Computed values

amorphous InGaZnO4 with a low mass density of 5.53 g cm⁻³, Zn atom (bonded to 4 O; 3.81 Å from the defect) at an O vacancy holding two H (charge +2; as one H on metal and a hydroxyl; the missing O was bonded to 4 In; nearest metals In at 2.3 Å, In at 2.3 Å, In at 2.3 Å, In at 2.6 Å and Ga at 3.6 Å) by HSE06 on r2SCAN geometries (remark: such values missed their lab check; a learned potential made the glass) → ⁶⁷Zn quadrupole coupling constant (C_Q) 26.9 MHz